YMnSiN, film, in (100) orientation,, ≈7-Å-thick layer with the outermost Mn substituted by Co, indices in the ordered crystal's lattice basis
functional: DFT-PBEsol
density of states within about 0.2 eV of the Fermi level: 0.319 states/eV per atom
spin polarisation near the Fermi level: 19.41 %
largest spin moment on one atom: 1.703 μB